Simulation summary

ordered NbSnS₂.₅Se₁.₅ (Cm) | revTPSS (remark: doubtful: the average over energy may be far from the value at the Fermi level itself, and can even change the other way) | density of states within about 0.4 eV of the Fermi level 0.352 states/eV per atom
ordered W₀.₅Mo₀.₅Si₂ (Cmme), +1% biaxial strain in the (010) plane | optB88-vdW | density of states within about 0.4 eV of the Fermi level 0.130 states/eV per atom | energy relative to the unstrained cell 3.831 meV/atom | mean in-plane stress, positive in tension 4.424 GPa
ZrTiGe2 (Pmma) | DFT-PBE | density of states within about 0.4 eV of the Fermi level 0.569 states/eV per atom
RhCo (R-3m) | DFT-r2SCAN (remark: not the ground state) | density of states within about 0.4 eV of the Fermi level 1.004 states/eV per atom | spin polarisation near the Fermi level -49.87 % | largest spin moment on one atom 2.083 μB
Pt2Ge3 (Pnma), +2.4% uniaxial strain along [001] | DFT-PBEsol | density of states within about 0.4 eV of the Fermi level 0.254 states/eV per atom | energy relative to the unstrained cell 4.858 meV/atom | uniaxial stress, positive in tension 4.008 GPa
Mn₃Se₂Te (P3m1) | DFT-PBE | density of states within about 0.4 eV of the Fermi level 0.684 states/eV per atom | spin polarisation near the Fermi level 4.45 % | largest spin moment on one atom 3.942 μB
IrNi₂GeSi₂ (Pm) | SCAN | density of states within about 0.4 eV of the Fermi level 0.192 states/eV per atom
ordered Sn₀.₅Ge₀.₅Pb₆ (R3m) | DFT-PBE | density of states within about 0.4 eV of the Fermi level 0.298 states/eV per atom